{"compound": "Mg2Ti3Pd19Au4", "space_group": "C2/m, No. 12", "method": "DFT-r2SCAN", "density [g/cm³]": 11.64, "energy above competing phases [meV/atom]": 21, "cohesive energy [eV/atom]": 4.36, "states at Fermi level [per eV per atom]": 0.49}
{"compound": "CuPt-ordered InGaP2", "method": "DFT-r2SCAN", "density [g/cm³]": 4.45, "energy above competing phases [meV/atom]": 42, "cohesive energy [eV/atom]": 3.41}